Calculated properties

| Compound | Symmetry | System | Theory | Remark | Surface energy [J/m2] |
|---|---|---|---|---|---|
| Ca2FeIrO6 | P21/c | (10-1) surface | r2SCAN | may be polar | 1.37 |
| CaBe2Ge2-type Ni<sub>2</sub>PrAs<sub>2</sub> | - | (111) slab, non-spin-polarized | r2SCAN | - | 1.09 |
| HgTh<sub>2</sub> | I4/mcm | (211) slab | r2SCAN+rVV10 | - | 1.30 |
| Fe<sub>5</sub>GeB<sub>2</sub> | I4/mcm | (103) slab | r2SCAN+rVV10 | - | 2.45 |
| Ga<sub>3</sub>Y<sub>5</sub> | P6<sub>3</sub>/mcm | (10-12) slab | r2SCAN | - | 1.07 |
| Tl<sub>2</sub>Li<sub>2</sub>GeTe<sub>4</sub> | Ibam | (110) slab | r2SCAN | - | 0.17 |
| Zn<sub>3</sub>Au<sub>2</sub>Y | P6/mmm | (20-21) slab | r2SCAN | - | 1.27 |
| AlFe<sub>5</sub>Mn<sub>2</sub> | R-3m | (11-23) slab | r2SCAN | perhaps lowered by a distortion | 1.98 |
| AgZn2AlSe4 | I-42m | (102) surface | r2SCAN+rVV10 | - | 0.55 |
| Mg<sub>3</sub>Cs<sub>2</sub>Te<sub>4</sub> | Ibam | (001) slab | r2SCAN+rVV10 | may be polar | 0.79 |
| BiSn<sub>4</sub>In | C2/m | (310) slab | r2SCAN | - | 0.16 |
| Hf2NiAl3 | R-3m | (11-20) surface | r2SCAN | - | 2.06 |
| In<sub>3</sub>Te<sub>4</sub> | R-3m | (0001) slab | r2SCAN+rVV10 | - | 0.15 |
| Cu2Ag3 | P4/nmm | (103) surface | r2SCAN | - | 1.19 |
| Ca3Al2Sn2SiO12 | I41/acd | (101) surface | r2SCAN | - | 1.93 |
| Cu<sub>2</sub>Gd<sub>2</sub>As<sub>3</sub>O | P4/nmm | (102) slab | r2SCAN | - | 1.02 |
| orthorhombic potassium thioantimonate | - | (110) slab | r2SCAN+rVV10 | - | 0.35 |
| Bi<sub>3</sub>Ba<sub>5</sub>O | I4/mcm | (100) slab | r2SCAN | - | 0.43 |
| TiSi2O6 | C2/c | (100) surface | r2SCAN | - | 0.76 |
| AlB2-type magnesium diboride | P6/mmm | (0001) slab | PBEsol | - | 2.12 |
| CoFe<sub>4</sub>B<sub>2</sub>P | I4/mcm | (213) slab | r2SCAN | - | 2.08 |
| LaN<sub>2</sub> | C2/c | (10-1) slab | r2SCAN | - | 0.80 |
| Ag7Al3 | Amm2 | (100) surface | r2SCAN | - | 1.00 |
| ordered InSe<sub>0.5</sub>S<sub>0.5</sub> | P3m1 | (11-20) slab | r2SCAN+rVV10 | perhaps lowered by a distortion | 0.36 |
| Ga<sub>6</sub>La<sub>4</sub>O<sub>15</sub> | Ima2 | (310) slab | r2SCAN | - | 1.28 |
| YAB (YAB) | - | (01-12) slab | r2SCAN | - | 1.75 |
| Mo<sub>3</sub>Nb<sub>4</sub>Ti | P4/mmm | (111) slab | r2SCAN | - | 2.56 |
| Fe8Si | C2/m | (110) surface | r2SCAN | - | 2.52 |
| Nb<sub>4</sub>TaC<sub>4</sub> | C2/m | (31-2) slab | r2SCAN+rVV10 | - | 2.24 |
| Cd4BeS5 | I-4 | (310) surface | r2SCAN+rVV10 | - | 0.77 |
| Cd4ZnO5 | R3m | (11-23) surface | r2SCAN | - | 1.02 |
| Pd<sub>6</sub>FeTi | P4/mmm | (113) slab | r2SCAN+rVV10 | - | 2.20 |